DFT results

With r²SCAN, we obtain for cubic antiperovskite Ca₃SbN a 5s orbital population per Sb atom (occupied states) of 1.8, a normalized first moment of the occupied Sb 5s projected density of states about the VBM of -8.84 eV, a 5p orbital population per Sb atom (occupied states) of 4.9, a normalized first moment of the occupied Sb 5p projected density of states about the VBM of -1.99 eV, a 2p orbital population per N atom (occupied states) of 4.9 and a normalized first moment of the occupied N 2p projected density of states about the VBM of -1.58 eV.

Calculations on C₁₄H₁₂N₄O₃ in No. 2 with r²SCAN+rVV10 yield a 2p orbital population per N atom (occupied states) of 3.2 and a normalized first moment of the occupied N 2p projected density of states about the VBM of -4.67 eV.

Calculations on KHgMnBr₆ in No. 163 with r²SCAN+U+rVV10 yield a 3p orbital population per K atom (occupied states) of 6.0, an EF-referenced center of mass of the occupied K 3p partial DOS of -12.35 eV, a 5d orbital population per Hg atom (occupied states) of 10, an EF-referenced center of mass of the occupied Hg 5d partial DOS of -5.84 eV, a 3d orbital population per Mn atom (occupied states) of 5.2 and an EF-referenced center of mass of the occupied Mn 3d partial DOS of -3.79 eV.

With r²SCAN+rVV10, we obtain for CrPSeS₃ in No. 12 a 3d orbital population per Cr atom (occupied states) of 4.7, a normalized first moment of the occupied Cr 3d projected density of states about the VBM of -2.02 eV, a 3p orbital population per P atom (occupied states) of 2.8, a 4p orbital population per Se atom (occupied states) of 4.3, a normalized first moment of the occupied Se 4p projected density of states about the VBM of -3.01 eV and a 3p orbital population per S atom (occupied states) of 4.5.

Calculations on Hf3Fe5P4 in Pm with r²SCAN yield a 5d orbital population per Hf atom (occupied states) of 3.4, an EF-referenced center of mass of the occupied Hf 5d partial DOS of -3.45 eV, a 3d orbital population per Fe atom (occupied states) of 6.9, an EF-referenced center of mass of the occupied Fe 3d partial DOS of -2.53 eV, a 3p orbital population per P atom (occupied states) of 3.8 and an EF-referenced center of mass of the occupied P 3p partial DOS of -5.33 eV.

With r²SCAN+U, we obtain for Ce6RuBr10 in P-1 a 5d orbital population per Ce atom (occupied states) of 1.8, a normalized first moment of the occupied Ce 5d projected density of states about the VBM of -3.25 eV, a 4f orbital population per Ce atom (occupied states) of 1.2, a normalized first moment of the occupied Ce 4f projected density of states about the VBM of -1.43 eV, a 4d orbital population per Ru atom (occupied states) of 7.2 and a normalized first moment of the occupied Ru 4d projected density of states about the VBM of -2.37 eV.

Calculations on Y₂Zn₁₂Ga₅ in No. 166 with r²SCAN yield a 4p orbital population per Ga atom (occupied states) of 2.9 and an EF-referenced center of mass of the occupied Ga 4p partial DOS of -4.34 eV.

Calculations on Ni₄PdSe₈ in No. 12 with r²SCAN yield a 3d orbital population per Ni atom (occupied states) of 8.6, an EF-referenced center of mass of the occupied Ni 3d partial DOS of -2.71 eV, a 4d orbital population per Pd atom (occupied states) of 9.0, an EF-referenced center of mass of the occupied Pd 4d partial DOS of -3.39 eV, a 4p orbital population per Se atom (occupied states) of 4.4 and an EF-referenced center of mass of the occupied Se 4p partial DOS of -3.83 eV.

Calculations on SmPdHg in P-62m with r²SCAN yield a 5d orbital population per Sm atom (occupied states) of 2.3, an EF-referenced center of mass of the occupied Sm 5d partial DOS of -2.35 eV, a 4d orbital population per Pd atom (occupied states) of 9.4, an EF-referenced center of mass of the occupied Pd 4d partial DOS of -3.15 eV, a 5d orbital population per Hg atom (occupied states) of 9.9 and an EF-referenced center of mass of the occupied Hg 5d partial DOS of -7.75 eV.

Calculations on BaAgZn in No. 187 with r²SCAN yield a 5p orbital population per Ba atom (occupied states) of 6.0, an EF-referenced center of mass of the occupied Ba 5p partial DOS of -14.09 eV, a 4d orbital population per Ag atom (occupied states) of 9.9, an EF-referenced center of mass of the occupied Ag 4d partial DOS of -5.05 eV, a 3d orbital population per Zn atom (occupied states) of 10 and an EF-referenced center of mass of the occupied Zn 3d partial DOS of -7.49 eV.

Calculations on Ca₂NiRh in No. 160 with r²SCAN+rVV10 yield a 3d orbital population per Ni atom (occupied states) of 8.9, an EF-referenced center of mass of the occupied Ni 3d partial DOS of -1.65 eV, a 4d orbital population per Rh atom (occupied states) of 8.8 and an EF-referenced center of mass of the occupied Rh 4d partial DOS of -2.22 eV.

Calculations on NaHoSe₂ in No. 166 with r²SCAN+rVV10 yield a 5d orbital population per Ho atom (occupied states) of 1.8, a 4p orbital population per Se atom (occupied states) of 4.9 and a normalized first moment of the occupied Se 4p projected density of states about the VBM of -1.75 eV.

With r²SCAN+rVV10, we obtain for Ba₆BiSb₂At₃ in No. 12 a 5s orbital population per Sb atom (occupied states) of 1.8, a normalized first moment of the occupied Sb 5s projected density of states about the VBM of -7.38 eV, a 5p orbital population per Sb atom (occupied states) of 5.0, a normalized first moment of the occupied Sb 5p projected density of states about the VBM of -0.55 eV, a 6p orbital population per At atom (occupied states) of 5.7 and a normalized first moment of the occupied At 6p projected density of states about the VBM of -3.48 eV.

Calculations on Au₆InSn in No. 123 with r²SCAN yield a 5d orbital population per Au atom (occupied states) of 9.7, an EF-referenced center of mass of the occupied Au 5d partial DOS of -4.69 eV, a 5s orbital population per In atom (occupied states) of 1.3, an EF-referenced center of mass of the occupied In 5s partial DOS of -6.40 eV, a 5p orbital population per In atom (occupied states) of 2.4 and an EF-referenced center of mass of the occupied In 5p partial DOS of -4.33 eV.

With r²SCAN, we obtain for YZrRhIr in No. 99 a 4d orbital population per Y atom (occupied states) of 2.1, an EF-referenced center of mass of the occupied Y 4d partial DOS of -2.82 eV, a 4d orbital population per Zr atom (occupied states) of 2.9, an EF-referenced center of mass of the occupied Zr 4d partial DOS of -3.42 eV, a 4d orbital population per Rh atom (occupied states) of 8.4 and an EF-referenced center of mass of the occupied Rh 4d partial DOS of -2.88 eV.

Calculations on Nb₅Mn₄Fe in No. 123 with r²SCAN yield a 4d orbital population per Nb atom (occupied states) of 4.3, an EF-referenced center of mass of the occupied Nb 4d partial DOS of -2.78 eV, a 3d orbital population per Mn atom (occupied states) of 5.9, an EF-referenced center of mass of the occupied Mn 3d partial DOS of -1.93 eV, a 3d orbital population per Fe atom (occupied states) of 6.8 and an EF-referenced center of mass of the occupied Fe 3d partial DOS of -2.19 eV.

Calculations on Mg3Ga2 in Immm with r²SCAN yield a 4s orbital population per Ga atom (occupied states) of 1.5, an EF-referenced center of mass of the occupied Ga 4s partial DOS of -6.42 eV, a 4p orbital population per Ga atom (occupied states) of 3.3 and an EF-referenced center of mass of the occupied Ga 4p partial DOS of -2.81 eV.

Calculations on Pt2InGe in Pbcm with r²SCAN yield a 4s orbital population per Ge atom (occupied states) of 1.5, an EF-referenced center of mass of the occupied Ge 4s partial DOS of -9.27 eV, a 4p orbital population per Ge atom (occupied states) of 2.6 and an EF-referenced center of mass of the occupied Ge 4p partial DOS of -4.45 eV.

With r²SCAN, we obtain for Cs₂RbK₂ReO₆ in No. 12 a 5d orbital population per Re atom (occupied states) of 3.8, a normalized first moment of the occupied Re 5d projected density of states about the VBM of -4.13 eV, a 2p orbital population per O atom (occupied states) of 5.0 and a normalized first moment of the occupied O 2p projected density of states about the VBM of -1.57 eV.

Calculations on LaCr2CmO6 in Pmc21 with r²SCAN+U yield a Cm 6d orbital occupancy per atom of 1.2, a centroid of the occupied Cm 6d PDOS (VBM set to zero) of -3.73 eV, a Cm 5f orbital occupancy per atom of 7.1, a centroid of the occupied Cm 5f PDOS (VBM set to zero) of -1.36 eV, a 2p orbital population per O atom (occupied states) of 4.9 and a normalized first moment of the occupied O 2p projected density of states about the VBM of -3.26 eV.

With r²SCAN+U, we obtain for CuFeCrO₄ in No. 91 a 2p orbital population per O atom (occupied states) of 5.1 and a normalized first moment of the occupied O 2p projected density of states about the VBM of -3.58 eV.

With r²SCAN, we obtain for La₂AgAl in No. 25 a 5d orbital population per La atom (occupied states) of 2.3, an EF-referenced center of mass of the occupied La 5d partial DOS of -1.77 eV, a 4f orbital population per La atom (occupied states) of 0.2, an EF-referenced center of mass of the occupied La 4f partial DOS of -1.13 eV, a 4d orbital population per Ag atom (occupied states) of 9.7 and an EF-referenced center of mass of the occupied Ag 4d partial DOS of -5.01 eV.

Calculations on YbCd(OH)2Br2 in P3m1 with r²SCAN+rVV10 yield a 2p orbital population per O atom (occupied states) of 5.0, an EF-referenced center of mass of the occupied O 2p partial DOS of -6.75 eV, a 1s orbital population per H atom (occupied states) of 0.3, an EF-referenced center of mass of the occupied H 1s partial DOS of -9.18 eV, a 4p orbital population per Br atom (occupied states) of 5.5 and an EF-referenced center of mass of the occupied Br 4p partial DOS of -5.05 eV.

Calculations on La3Au8Sn3 in Immm with r²SCAN yield a 5d orbital population per La atom (occupied states) of 2.1, an EF-referenced center of mass of the occupied La 5d partial DOS of -2.79 eV, a 4f orbital population per La atom (occupied states) of 0.2, an EF-referenced center of mass of the occupied La 4f partial DOS of -2.00 eV, a 5d orbital population per Au atom (occupied states) of 9.6 and an EF-referenced center of mass of the occupied Au 5d partial DOS of -4.68 eV.

Calculations on Y₄Pd₁₂Cu in No. 229 with r²SCAN yield a 4d orbital population per Y atom (occupied states) of 1.9, an EF-referenced center of mass of the occupied Y 4d partial DOS of -2.80 eV, a 4d orbital population per Pd atom (occupied states) of 9.4, an EF-referenced center of mass of the occupied Pd 4d partial DOS of -2.76 eV, a 3d orbital population per Cu atom (occupied states) of 9.7 and an EF-referenced center of mass of the occupied Cu 3d partial DOS of -2.38 eV.

With r²SCAN, we obtain for Ag₃Au₁₂Sb in No. 123 a 5p orbital population per Sb atom (occupied states) of 3.5 and an EF-referenced center of mass of the occupied Sb 5p partial DOS of -4.15 eV.

With r²SCAN+U, we obtain for YAgNiF₆ in No. 163 a 2p orbital population per F atom (occupied states) of 5.6 and a normalized first moment of the occupied F 2p projected density of states about the VBM of -4.09 eV.

Calculations on CaLaPd₂Pt₆B₂ in No. 191 with r²SCAN yield a 5d orbital population per La atom (occupied states) of 2.0, an EF-referenced center of mass of the occupied La 5d partial DOS of -4.04 eV, a 4f orbital population per La atom (occupied states) of 0.2, an EF-referenced center of mass of the occupied La 4f partial DOS of -3.04 eV, a 4d orbital population per Pd atom (occupied states) of 9.4 and an EF-referenced center of mass of the occupied Pd 4d partial DOS of -2.24 eV.

With r²SCAN, we obtain for Ba₂GdCmO₆ in No. 225 a Cm 6d orbital occupancy per atom of 1.5, a mean energy of the occupied curium 6d states measured from EF of -3.74 eV, a Cm 5f orbital occupancy per atom of 6.8, a mean energy of the occupied curium 5f states measured from EF of -2.49 eV, a 2p orbital population per O atom (occupied states) of 4.9 and an EF-referenced center of mass of the occupied O 2p partial DOS of -2.84 eV.

With r²SCAN+U, we obtain for Sn₂MoO₆ in No. 150 a 2p orbital population per O atom (occupied states) of 5.0 and a normalized first moment of the occupied O 2p projected density of states about the VBM of -3.72 eV.

Calculations on YCrOSe₂ in No. 12 with r²SCAN yield a 4p orbital population per Se atom (occupied states) of 4.6 and an EF-referenced center of mass of the occupied Se 4p partial DOS of -3.63 eV.

With r²SCAN, we obtain for Ba₂Au₃Al₅ in No. 72 a 5p orbital population per Ba atom (occupied states) of 6.0, an EF-referenced center of mass of the occupied Ba 5p partial DOS of -13.24 eV, a 5d orbital population per Au atom (occupied states) of 9.6, an EF-referenced center of mass of the occupied Au 5d partial DOS of -5.15 eV, a 3p orbital population per Al atom (occupied states) of 2.5 and an EF-referenced center of mass of the occupied Al 3p partial DOS of -2.76 eV.